{"compound": "orthorhombic K2IrCl5·H2O", "space_group": "Pnma", "method": "DFT (r2SCAN)", "Vzz at the Ir nucleus [×10²¹ V/m²]": -2.84, "EFG asymmetry parameter η at the Ir site": 0.94}
{"compound": "monoclinic AuBiAgTe3", "space_group": "P21/m", "method": "r2SCAN+rVV10", "Vzz at the Au nucleus [×10²¹ V/m²]": 27.4, "EFG asymmetry parameter η at the Au site": 0.96, "modulus of the gold nuclear quadrupole coupling e²Qq/h [MHz]": 362, "position of the highest-frequency peak in the gold NQR spectrum [MHz]": 207}
{"compound": "tetragonal PdIrSc2", "space_group": "P4/mmm", "method": "DFT (r2SCAN)", "Vzz at the Ir nucleus [×10²¹ V/m²]": 5.32, "EFG asymmetry parameter η at the Ir site": 0.00}
{"compound": "orthorhombic Zn4Au2Pt", "space_group": "Cmmm", "method": "DFT (r2SCAN)", "Vzz at the Pt nucleus [×10²¹ V/m²]": -7.37, "EFG asymmetry parameter η at the Pt site": 0.65, "Vzz at the Au nucleus [×10²¹ V/m²]": 12.1, "EFG asymmetry parameter η at the Au site": 0.35, "modulus of the gold nuclear quadrupole coupling e²Qq/h [MHz]": 160, "position of the highest-frequency peak in the gold NQR spectrum [MHz]": 81.4}
{"compound": "RbFe2PdCl8", "space_group": "C2/m", "method": "r2SCAN+U+rVV10 shifted to the HSE06 gap", "absorption coefficient at 589 nm from direct transitions [per μm]": 14}
{"compound": "BaPt4In4", "space_group": "P42/nmc", "method": "DFT (r2SCAN)", "Vzz at the Pt nucleus [×10²¹ V/m²]": -19.4, "EFG asymmetry parameter η at the Pt site": 0.30}
{"compound": "tetragonal Pd3IrLa2Si4", "space_group": "P-4m2", "method": "DFT (r2SCAN)", "modulus of the iridium nuclear quadrupole coupling e²Qq/h [MHz]": 236, "position of the highest-frequency peak in the iridium NQR spectrum [MHz]": 118}
{"compound": "amorphous Ni53Ir29N13Si5", "method": "DFT (r2SCAN)", "remark": "a learned potential made the glass", "Young's modulus E [GPa]": 118.059}
{"compound": "monoclinic IrCa2Sb2", "space_group": "C2/m", "system": "193Ir Mössbauer effect", "method": "r2SCAN+rVV10", "QS(Ir) [mm/s]": 1.85, "Vzz at the Ir nucleus [×10²¹ V/m²]": 11.9, "EFG asymmetry parameter η at the Ir site": 0.20}
{"compound": "orthorhombic HfY2O5", "space_group": "Cmcm", "system": "valence-band holes", "method": "HSE06 with spin–orbit coupling", "maximum power factor divided by relaxation time at 600 K [×10¹⁰ W/(m K² s)]": 27, "maximum power factor divided by relaxation time at 900 K [×10¹⁰ W/(m K² s)]": 33}
{"compound": "tetragonal Ir2RuW3", "space_group": "P4/mmm", "method": "DFT (r2SCAN)", "Vzz at the Ru nucleus [×10²¹ V/m²]": -0.25, "modulus of the ruthenium nuclear quadrupole coupling e²Qq/h [MHz]": 2.82, "position of the highest-frequency peak in the ruthenium NQR spectrum [MHz]": 0.845, "Vzz at the Ir nucleus [×10²¹ V/m²]": -3.11, "EFG asymmetry parameter η at the Ir site": 0.00}
{"compound": "monoclinic Th3YO8", "space_group": "C2/m", "method": "r2SCAN shifted to the HSE06 gap", "absorption coefficient at 589 nm from direct transitions [per μm]": 4.1}